First-principles data

orthorhombic HgTa2O6 (space group No. 44) by MACE-MPA-0 (machine-learned potential) -> enthalpy of formation -2.40 eV atom⁻¹
rhombohedral La2RuTe (space group No. 166) by HSE06 -> enthalpy of formation -0.90 eV atom⁻¹
rhombohedral WIr3O8 (space group No. 148) by LDA -> enthalpy of formation -1.46 eV atom⁻¹
rhombohedral ordered Mg0.5Cd0.5Se0.5Te0.5 (space group No. 160) by PET-OMat-S (machine-learned potential) -> enthalpy of formation -0.80 eV atom⁻¹
In4Ga2P5As (space group P3m1) by r2SCAN -> enthalpy of formation -0.38 eV atom⁻¹
Hf2GaN (space group P63/mmc) by PET-OMat-S (machine-learned potential) -> enthalpy of formation -1.15 eV atom⁻¹
ZrNiZnAl (space group P-3m1) by r2SCAN -> enthalpy of formation -0.48 eV atom⁻¹
monoclinic Fr2Na3Cl5 (space group No. 12) by OFR2 -> enthalpy of formation -1.94 eV atom⁻¹
tetragonal ordered Mg0.5Zn0.5RhN (space group No. 123) by HSE06 -> enthalpy of formation -0.01 eV atom⁻¹
CaZrIr (space group P4/nmm) by PET-OMat-S (machine-learned potential) -> enthalpy of formation -0.59 eV atom⁻¹
monoclinic ordered LiTa1.5Nb1.5O8 (space group No. 5) by MACE-MPA-0 (machine-learned potential) -> enthalpy of formation -2.84 eV atom⁻¹
orthorhombic TiNbNi (space group No. 69) by PBEsol -> enthalpy of formation -0.26 eV atom⁻¹